At the DFT-HSE06 level, Ga on Si's site next to interstitial Ni in diamond cubic Si (Fd-3m) (charge 0, spin 1/2, about Cs symmetry, nucleus: Ga with 4 Si at 2.36 to 2.55 Å and 1 Ni at 2.37 Å, part of the defect, 2.37 Å from the atom with the most spin) shows an integrated spin magnetization in the atom's Voronoi volume of 0.105 electrons, an integrated s spin density inside the atomic PAW sphere of 0.002 electrons, a p contribution to the site's PAW-sphere spin magnetisation of 0.085 electrons and a N$_{d}$↑ − N$_{d}$↓ in the atom's PAW sphere of -0.001 electrons.
According to r2SCAN ΔSCF on r2SCAN+rVV10 geometries, a surface Hf atom (bonded to 3 O and 3 F; 2.7 Å below the adsorbate-free surface's top heavy atom) beside intact adsorbed H2O2 on a-HfO$_{2}$ (6.7 F/nm²) (coverage = 0.84/nm2) (remark: its lab check passed, but had no case like this; one small patch, and a learned potential made the glass; the surface is metastable, as it has a lower form; its calibration, in a metal, may not carry over; a bond of the surface opens; less sure for a transition metal in a compound) has a Hf 4f7/2 binding energy (referenced to the vacuum level of the adsorbate-free surface, calibrated to one measured line) of 22.76 eV.
According to ωB97M-V//ωB97X-D3(BJ), the pre-reactive complex for the protonolysis reaction Ti(CH$_{3}$O)I$_{3}$ + CH$_{3}$OH → Ti(CH$_{3}$O)$_{2}$I$_{2}$ + HI in the gas phase (multiplicity: singlet) (remark: not checked against measurements) has a H$_{rel}$ (298 K, separated reactants as zero) of -61.2 kJ/mol.
According to DFT-r2SCAN, diffusion of the pair of substitutional Ru and a vacancy on Ni sites in bulk CsCl-type NiAl (remark: not checked against measurements) has a migration barrier E$_{m}$ of 3.53 eV.